First-principles data

Formula  Space group  Case  Method  Remark  Calculated band gap [eV]  experiment
Mg2Pd5Al  Pbam  (100) surface, 13.5 Å film  DFT-HSE06  -  0.00  -
rhombohedral CdHg3Te4(11-20) surface  No. 160  film 9.2 angstroms in thickness  HISS  doubtful: the cells may differ in a second way, such as a distortion that only some of them made, so their differences needn't come from the stated change  1.72  -
monoclinic InGa3P2Sb2  No. 5  -  DD-RSH-CAM  -  1.03  -
monoclinic alumina (Al2O3)  No. 14  (001) face, film 7.5 angstroms in thickness  TASK  -  4.81  bulk Al2O3 (phase not stated): band gap 9.0 eV (bulk)
Ir12SnGe3  P-42m  -  DFT-r2SCAN  -  0.00  -
RbTl2F7  Cmmm  (100) surface, 13.8 Å film  DFT-HSE06  -  3.82  -
Y5CuGa4  P4/mmm  (101) surface, 13.7 Å film  DFT-HSE06  -  0.00  -
triclinic Cu3Ta2O8  No. 2  -  DFT-PBEsol  not the ground state  0.00  -